DFT results

the gas-phase ion-pair formation e⁻ + SiH2(PMe3) → SiH2⁻ + PMe3⁺ + e⁻
functional: r2SCAN-D4//ωB97X-D3(BJ)
remark: not checked against measurements
thermochemical reaction threshold ΔE(0 K): 8.06 eV

ionizing collision of an electron with a free PH₂(OH) molecule producing PH(OH) + H⁺ + 2e
functional: CCSD(T)//ωB97X-D3(BJ)
remark: not checked against measurements
thermochemical reaction threshold ΔE(0 K): 16.85 eV

gas-phase dissociative electron attachment e⁻ + InMe3(OMe2) → InMe3⁻ + Me2O
functional: B2GP-PLYP-D3(BJ)//ωB97X-D3(BJ)
remark: not checked against measurements
thermochemical reaction threshold ΔE(0 K): 0.35 eV

gas-phase ion-pair formation e⁻ + BMe2(CH2tBu) → BMe2⁺ + CH2tBu⁻ + e⁻
functional: ωB97M-V//ωB97X-D3(BJ)
remark: not checked against measurements
thermochemical reaction threshold ΔE(0 K): 10.07 eV

gas-phase ion-pair formation e⁻ + CuH(hfac) → Cu(hfac)⁺ + H⁻ + e⁻, hfac: hexafluoroacetylacetonato
functional: PBE0-D3(BJ)//ωB97X-D3(BJ)
remark: not checked against measurements
thermochemical reaction threshold ΔE(0 K): 9.85 eV

the gas-phase dissociative ionization e⁻ + SnO → Sn⁺ + O + 2 e⁻
functional: ωB97M-V//ωB97X-D3(BJ)
remark: not checked against measurements
thermochemical reaction threshold ΔE(0 K): 12.28 eV

gas-phase dissociative ionization e⁻ + SiMe3(NEt2) → SiMe2(NEt2) + CH3⁺ + 2 e⁻
functional: PBE0-D3(BJ)//ωB97X-D3(BJ)
remark: not checked against measurements
thermochemical reaction threshold ΔE(0 K): 13.70 eV

the gas-phase ion-pair formation e⁻ + Ta(O)Me3 → Ta(O)Me2⁺ + CH3⁻ + e⁻
functional: ωB97M-V//ωB97X-D3(BJ)
remark: not checked against measurements
thermochemical reaction threshold ΔE(0 K): 10.80 eV

gas-phase dissociative ionization e⁻ + SnMe3Cl → SnMe3⁺ + Cl + 2 e⁻
functional: ωB97M-V//ωB97X-D3(BJ)
remark: not checked against measurements
thermochemical reaction threshold ΔE(0 K): 10.59 eV

the gas-phase dissociative ionization e⁻ + TiCl3(NHMe) → TiCl2(NHMe)⁺ + Cl + 2 e⁻
functional: ωB97M-V//ωB97X-D3(BJ)
remark: not checked against measurements
thermochemical reaction threshold ΔE(0 K): 11.86 eV

ionizing collision of an electron with a free SrI₂ molecule producing SrI + I⁺ + 2e
functional: CCSD(T)//ωB97X-D3(BJ)
remark: not checked against measurements
thermochemical reaction threshold ΔE(0 K): 13.87 eV

C-loss channel forming NH⁻ in DEA to gaseous HNC, parent molecule: hydrogen isocyanide
functional: PBE0-D3(BJ)//ωB97X-D3(BJ)
remark: not checked against measurements
thermochemical reaction threshold ΔE(0 K): 8.74 eV

gas-phase dissociative electron attachment e⁻ + BeMe2 → BeMe + CH3⁻
functional: PBE0-D3(BJ)//ωB97X-D3(BJ)
remark: not checked against measurements
thermochemical reaction threshold ΔE(0 K): 3.92 eV

gas-phase ion-pair formation e⁻ + SeH(NMe2) → SeH⁻ + NMe2⁺ + e⁻
functional: r2SCAN-D4//ωB97X-D3(BJ)
remark: not checked against measurements; a ground state's spin is unsure; the ion is taken intact, though it has a lower isomer
thermochemical reaction threshold ΔE(0 K): 8.31 eV

loss of Cl⁻ from AuCl(PH₃) on gas-phase electron attachment to leave neutral Au(PH₃)
functional: ωB97M-V//ωB97X-D3(BJ)
remark: not checked against measurements
thermochemical reaction threshold ΔE(0 K): 0.91 eV

electron-induced dipolar dissociation of gaseous AsH₂I into I⁻ and AsH₂⁺
functional: B2GP-PLYP-D3(BJ)//ωB97X-D3(BJ)
remark: not checked against measurements
thermochemical reaction threshold ΔE(0 K): 8.46 eV